{"compound": "Si dangling bond (backed by two Ge and one O) with added Br near the interface of HfO2/SiO2 on Si0.75Ge0.25(001) strained to Si", "system": "0.4 Å deep in Si₀.₇₅Ge₀.₂₅ from interface 4, the bottom (001) face of Si₀.₇₅Ge₀.₂₅ in contact with SiO₂", "method": "r²SCAN", "remark": "one site in one model; shallow levels aren't counted; a lower structure may be missing", "charge state stable throughout the band gap of Si₀.₇₅Ge₀.₂₅ [e]": 0.00}